DFT results

We ran r2SCAN meta-GGA on a neutral vacancy on the Ir sublattice (V$_{\mathrm{Ir}}$) in tetragonal TiIr$_{2}$Al (space group P4/mmm) (32-atom host supercell) and found that its mean outward shift of the defect site's first shell of neighbours is -0.049 Å and its largest shift of a host atom is 0.119 Å.
We ran DFT (PBEsol) on a neutral vacancy on the O sublattice (V$_{\mathrm{O}}$) (site 1 of 4) in orthorhombic ZrGe$_{3}$O$_{8}$ (space group Pmmm) (36-atom host supercell) and found that its mean outward shift of the defect site's first shell of neighbours is 0.050 Å and its largest shift of a host atom is 0.448 Å.
When a neutral missing arsenic atom (next to 2 Al, 1 Ga and 1 In) in InGaAl4As6 (space group #3) (24 atoms per supercell) is calculated with r2SCAN meta-GGA, the mean outward shift of the defect site's first shell of neighbours is -0.154 Å and the largest shift of a host atom is 0.956 Å.
When a neutral vacancy on the Ti sublattice (V$_{\mathrm{Ti}}$) in tetragonal ordered Zr$_{0.5}$Ti$_{0.5}$N (space group P4/mmm) (32-atom host supercell) is calculated with DFT (PBE), the mean outward shift of the defect site's first shell of neighbours is 0.124 Å and the largest shift of a host atom is 0.124 Å.
We ran DFT (PBEsol) on a neutral Ta-on-Mg antisite in MgTaNbO6 (space group P-421m) (36-atom cell) and found that its mean outward shift of the defect site's first shell of neighbours is -0.095 Å and its largest shift of a host atom is 0.188 Å.
We ran PBE+D3(BJ) on a neutral Ti vacancy (next to 6 S) in Ti2S3Se (space group P3m1) (24-atom cell) and found that its mean outward shift of the defect site's first shell of neighbours is -0.378 Å and its largest shift of a host atom is 0.453 Å.
When a neutral vacancy on the Ba sublattice (V$_{\mathrm{Ba}}$) in hexagonal Ba$_{2}$H$_{3}$NO$_{6}$ (space group P$\bar{6}$2m) (24-atom host supercell) is calculated with DFT (PBEsol), the mean outward shift of the defect site's first shell of neighbours is -0.178 Å and the largest shift of a host atom is 0.481 Å.
We ran DFT (PBE) on a neutral Mg vacancy in MgO (space group Fm-3m) (32-atom cell) and found that its mean outward shift of the defect site's first shell of neighbours is 0.102 Å and its largest shift of a host atom is 0.102 Å.